| formula | symmetry | case | functional | remark | result |
|---|---|---|---|---|---|
| cubic gallium arsenide | F-43m, cubic | He occupying an interstitial site at an APB on the (110) plane, after sliding sideways from the ideal structure, charge 0, relative to its lowest site in the bulk | r2SCAN (VASP) | not checked against measurements | site energy at 1.0 Å from the fault center with 3 Ga and 1 As neighbors 0.009 eV; site energy at 1.0 Å from the fault center with 1 Ga and 3 As neighbors 0.127 eV; E_site at d = 3.0 Å from the fault center (next to 4 Ga) -0.019 eV; E_site at d = 7.0 Å from the fault center (next to 4 As) 0.182 eV |
| Al3Sc | Pm-3m | Mg on Sc's site at the coherent twin boundary on (111), a mirror twin, relative to its site in the bulk | r2SCAN (VASP) | not checked against measurements | E_site at d = 0.0 Å from the fault center (next to 12 Al) -0.129 eV; E_site at d = 2.3 Å from the fault center (next to 12 Al) -0.095 eV; E_site at d = 4.7 Å from the fault center (next to 12 Al) 0.014 eV |
| cubic aluminum | Fm-3m, cubic | Ag replacing Al at the coherent twin interface with (111) twin plane, relative to its site in the bulk | PBEsol on rescaled r2SCAN geometries (VASP) | not checked against measurements | relative energy of the site with local hexagonal stacking at a distance of 0.0 Å from the middle of the fault 0.000 eV; E_site at d = 2.3 Å from the fault center (cubic layer) 0.035 eV; E_site at d = 4.6 Å from the fault center (cubic layer) -0.013 eV |
| cubic silicon carbide | F-43m, cubic | substitutional Tl on the Si site at the (111) intrinsic stacking fault, charge -1, relative to its site in the bulk on the polar fault's lower-energy side | PBEsol on rescaled r2SCAN geometries (VASP) | not checked against measurements; uncertain by about 0.01 eV from the potential step across the fault | E_site at d = 0.3 Å from the fault center (cation-face side, hexagonal layer) 0.120 eV; relative energy of the site in a hexagonally stacked layer 2.2 Å from the fault centre towards the anion-terminated face -0.022 eV |